| compound | space group | case | theory | remark | cell spin magnetic moment [μ_B] | max. atomic spin moment m_s [μ_B] |
|---|---|---|---|---|---|---|
| KPt2Se3 | R-3m, #166 | iridium at the platinum position (IrPt) (6-fold site), 1 out of 8 | PBE | doubtful | 0.980 | 0.298 |
| zinc-blende AlP | - | neutral aluminum-site vacancy (VAl), 32-atom host supercell | LDA | doubtful: the moment doesn't fit the electron count, so bands are partly filled on this k-mesh | 1.889 | 0.370 |